According to DFT-PBEsol, SnSi5 (space group P21/m) has a shear modulus (Hill average) of 51.58 GPa, a Young's modulus (Hill average) of 127.8 GPa, a highest zone-centre vibration of the computed cell of 497.9 cm⁻¹, a Poisson's ratio (Hill average) of 0.239, a Vickers hardness (empirical estimate) of 7.789 GPa and a longitudinal speed of sound in a polycrystal of 6.813 km/s.
At the DFT-PBE level, GeNiPtSi (010) (space group Pmc21, No. 26) (17.6 Å film) (remark: doubtful: it includes the strain energy of another functional's geometry) shows a surface energy of 1.76 J/m2.
According to SevenNet-0+D3(BJ) (machine-learned potential), a neutral vacancy on the Si sublattice in O4SiTi (space group Cmmm, No. 65) (24-atom cell, from the pure elements) has a formation energy of 13.43 eV.
At the PET-MAD-S 1.6+D3(BJ) (machine-learned potential) level, Al2PSb (space group R3m, No. 160) shows a formation energy of -0.37 eV/atom.
According to DFT-PBE, Se incorporated on the Br sublattice in Br4K2Pt (space group P4/mmm, No. 123) (under +2.4% of biaxial strain in the (001) plane (on the ordered crystal's own axes), 12.5% Se) has a lattice constant a of 7.679 Å, a lattice constant c of 4.349 Å, a mean distance from the doped site to its nearest neighbour of 2.364 Å and a change in volume per atom of -1.182 %.
According to DFT-PBEsol, IrNiSi2 (space group Pmm2, No. 25) (remark: without LO-TO splitting) has a highest zone-center phonon frequency of 400 cm-1.
According to rVV10, a (10-10) film of InSb (about 12 Å thick, with P for the outermost Sb) has an electron affinity of 4.67 eV.
According to DFT-PBEsol, InN2Sc (space group P2/m, No. 10) has a lattice constant a of 5.550 Å, a lattice constant b of 3.239 Å and a lattice constant c of 7.929 Å.
At the PBE+D3(BJ) level, a 2D slab of BiSbSeTe2 (space group Pm, No. 6) (2 layers) shows a mean distance to the nearest neighbour of 2.963 Å, a height between the outermost atoms of 17.25 Å and a mean spacing of the layers of 9.866 Å.
At the HSE06@PBE level, a 2D slab of Bi4SSe5 (space group C2/m, No. 12) (2 layers) shows an electron affinity of 4.93 eV.
According to DFT-PBE, AgPS3 (space group C2/m, No. 12) has a mean distance from S to its nearest neighbour of 2.056 Å.
At the PBE+D3(BJ) level, GeMgO2 (space group P21/m, No. 11) shows a calculated band gap of 1.96 eV.
At the DFT-r2SCAN level, a neutral O vacancy (site 6 of 6) in Al3GaO6 (space group Cm) (30-atom cell, from the pure elements) (remark: doubtful: it includes the strain energy of another functional's geometry) shows a formation energy of 7.06 eV.
At the DFT-PBEsol level, Al4Ga2InO12Sc (space group P1, No. 1) shows a volume of 10.8 Å³/atom.
According to DFT-r2SCAN, GaAlPAs (space group P3m1) has a calculated widest gap near the Fermi level of 1.497 eV and a calculated gap between filled and empty levels of 1.497 eV.
According to DFT-PBEsol, B incorporated on the C sublattice (next to 4 Mo and 2 W) in C2MoW (space group Pmm2, No. 25) (12.5% B) has a density of states within about 0.4 eV of the Fermi level of 0.268 states/eV per atom.
At the LDA (VWN) level, InLu2Pd2 (100) (space group P4/mbm, No. 127) (3.8 Å film) (remark: doubtful) shows a density of states within about 0.2 eV of the Fermi level of 0.810 states/eV per atom.
At the GFN1-xTB (tight binding) level, Cl substituting for S (site 1 of 4) in TaMo3S8 (space group P-6m2) (1 in 24) shows a density of states within about 0.4 eV of the Fermi level of 0.174 states/eV per atom.
According to DFT-PBEsol, a neutral In vacancy in wurtzite InN (space group P63mc) (36-atom cell) has a mean outward shift of the defect site's first shell of neighbours of 0.223 Å and a largest shift of a host atom of 0.295 Å.
At the HSE06@PBE level, GeSi (space group Imm2, No. 44) shows a calculated band gap of 1.01 eV. Measurements on Si0.5Ge0.5 (alloy, amorphous) find an optical gap of 1.43 eV (film, hydrogenated a-Si,Ge:H, about 50 at.% Ge, magnetron sputtered, Tauc plot).
According to PET-MAD-S 1.6 (machine-learned potential), Ba2AgSb (space group Fm-3m) has a formation energy of -0.89 eV/atom.
According to DFT (LDA), the (11-20) surface of GaBSb2 (space group R3m) (8.0 Å film) has an ionization energy of 4.75 eV.
At the DFT-PBE level, BiLi3 (0001) (space group P63/mmc, No. 194) (8.5 Å film) shows an ionization energy of 3.07 eV. In experiments on BiLi3 (Fm-3m), the ionisation energy is 3.6 eV (photoemissive threshold).
At the DFT-PBEsol level, AgCu3Ni2Sn2 (space group Pm, No. 6) shows a density of states within about 0.4 eV of the Fermi level of 0.452 states/eV per atom.
According to DFT-PBE, N2SiZn (11-20) (space group P3m1, No. 156) (9.2 Å film) has a mean distance to the nearest neighbour of 1.778 Å, a distance between the film's outermost nuclei of 8.363 Å and a shortest distance between two atoms of 1.648 Å.
At the PW91 level, Al7Co (010) (space group C2/m, No. 12) (7.1 Å film) (remark: doubtful: it includes the strain energy of another functional's geometry) shows a surface energy of 1.15 J/m2.
According to DFT-PBEsol, GeInO7ScSi (space group P1, No. 1) has a volume of 12.2 Å³/atom.
According to SevenNet-0 (machine-learned potential), the (001) surface of BaGeO3 (space group P212121) (12.8 Å film) has a surface energy of 0.39 J/m2.
At the DFT-HSE06 level, a neutral vacancy on the Te sublattice (site 2 of 3) in SeTeZn2 (space group P3m1, No. 156) (36-atom cell) shows a calculated widest gap near the Fermi level of 1.566 eV and a calculated gap between filled and empty levels of 1.566 eV. In experiments on undoped ZnSe0.5Te0.5 (alloy, F-43m), the band gap is 2.12 eV.
At the vdW-DF level, a neutral Sb interstitial in rhombohedral Sb (space group R-3m) (32-atom cell) shows a density of states within about 0.4 eV of the Fermi level of 0.459 states/eV per atom.
According to r²SCAN+rVV10, MoO9ReW (space group P3m1, No. 156) has a calculated band gap of 0.00 eV.
At the DFT-PBEsol level, neutral interstitial H in O4TiV (space group P-421m, No. 113) (24-atom cell) shows a density of states within about 0.4 eV of the Fermi level of 0.377 states/eV per atom, a spin polarisation near the Fermi level of 85.14 %, a net spin moment of the cell of 5 μB and a largest spin moment on one atom of 0.903 μB.